(101) AlHg2CuTe4 surface (I-42m)
functional: DFT (r2SCAN)
surface energy per unit area: 0.25 J m⁻²